According to r²SCAN+rVV10, the reaction Si-C + HBr → Si-Br + H-C of one molecule with one Si-C bond in OSG network (SiCOH) of composition Si32C16O48H32 whose bridging units are 25% CH2 (at one 1.84 Å bond picked as typical, with the attacked Si bonded to 3 O and 1 C, and the leaving C to 2 H and 2 Si at angles of 110°, 110° and 110° to the bond, at the transition state) (remark: the glass is a bond-switching model) has a Bader charge of the attacked Si of 3.13 e, a Bader charge of the leaving C of -0.82 e, a Bader charge of the molecule's Br of -0.70 e and a Bader charge of the transferred H of -0.09 e. According to r²SCAN+rVV10, the reaction Si-O + HBr → Si-Br + H-O of one molecule with one Si-O bond in borophosphosilicate glass with three B and two P to 14 Si (modelled as Si28B6P4O75) (at one 1.6 Å bond picked for a low product, with the attacked Si bonded to 4 O, and the leaving O to 1 B and 1 Si at an angle of 140° to the bond, before the molecule comes) (remark: the glass is a bond-switching model) has a Bader charge of the attacked Si of 3.28 e and a Bader charge of the leaving O of -1.62 e. At the r²SCAN+rVV10 level, the reaction Si-Si + NH3 → Si-NH2 + H-Si of one molecule with one Si-Si bond in silicon-rich amorphous SiN:H containing 13 at.% hydrogen (modeled as Si52N56H16) (at one 2.37 Å bond picked as typical, with the attacked Si bonded to 2 N and 2 Si, and the leaving Si to 1 H, 2 N and 1 Si at angles of 100°, 114° and 119° to the bond, before the molecule comes) (remark: the glass is a bond-switching model) shows a Bader charge of the attacked Si of 1.52 e and a Bader charge of the leaving Si of 2.06 e.